Calculated properties

crystal	space group	case	theory	isomer shift against Ir metal (Ir) [mm/s]
Zr3NiIrAuZn3	P-6	193Ir Mössbauer spectrum	r²SCAN	1.95
La8IrGe2	C2/m	193Ir Mössbauer spectrum	r²SCAN	3.50